Compound	Space group	Case	Functional	Remark	Result
PdCo2Pt5Ni2	P2/m	-	SevenNet-0 (machine-learned potential)	-	formation energy -0.07 eV per atom
magnesium copper indium sulfide (MgCu2In2S5)	Cc	-	r2SCAN meta-GGA	-	volume 21.5 Å³ per atom
indium gallium aluminum antimonide (In2Ga4AlSb7)	R3m	+1.5% (11-20) biaxial strain	r2SCAN meta-GGA	-	energy relative to the unstrained cell 4.386 meV/atom; mean in-plane stress, positive in tension 1.534 GPa
La3NbO7	Pnma	-1.2% biaxial strain in the (100) plane	optPBE-vdW	-	hole mass (harmonic mean over directions) 2.387 m_e
calcium lanthanum oxide (CaLa2O4)	Fd-3m	using the CaY2O4 cell parameters	MACE-MPA-0+D3(BJ) (machine-learned potential)	-	elastic constant C11 158.3 GPa; elastic constant C12 159.8 GPa; elastic constant C44 16.46 GPa
intermetallic Sc2Ga3	Immm	-	DFT (PBEsol)	-	volume 18.3 Å³ per atom
Al4Ru2CoCu	Amm2	-	r2SCAN meta-GGA	-	formation energy -0.64 eV per atom
ZnMnSi	P4/nmm	-	HSE06 hybrid DFT	not the ground state; doubtful: the cell isn't fully relaxed	density of states within about 0.2 eV of the Fermi level 0.312 states/eV per atom; spin polarisation near the Fermi level -29.34 %; largest spin moment on one atom 3.973 μB